Computed values

Calculations on (0001) cleavage through a layer of substitutional Mn on Ru sites in ruthenium (Ru) [P6₃/mmc] (3.95 Mn atoms/nm² (1 per 4 primitive surface cells), charge-neutral supercell, cleaved between atomic layers 2.13 Å apart) with DFT-r2SCAN (remark: this method missed its lab check; r2SCAN probably overstates the clean faces' magnetism) yield a change in relaxed cleavage energy per manganese atom (energy of segregation from the crystal to the cleaved surface, negative means embrittlement) of -0.56 eV and a relative change in relaxed cleavage energy compared with the pristine crystal of -6.2 %.